{"formula": "CH3CH2O adsorbed on Mo(110) precovered with 1.1 PhMe per nm²", "case": "1.75 nm² of surface per periodic cell", "xc": "optB88-vdW//rev-vdW-DF2", "remark": "the same calculation in rev-vdW-DF2 missed its lab check on clean surfaces; the clean surface's cell may differ in width", "change in adsorption energy relative to the clean surface (positive = weaker binding) [eV]": 0.06}
{"formula": "Al(CH₃)₃/Rh(111) precovered with hfac at a density of 1.3 nm⁻²", "case": "1.57 nm² cell, hfac: hexafluoroacetylacetonate", "xc": "r²SCAN+rVV10//rev-vdW-DF2", "remark": "the same calculation in rev-vdW-DF2 missed its lab check on clean surfaces; an adsorbed state may be short-lived; the slab's lower magnetic state isn't used; the clean surface's cell may differ in width", "change in adsorption energy relative to the clean surface (positive = weaker binding) [eV]": -0.15}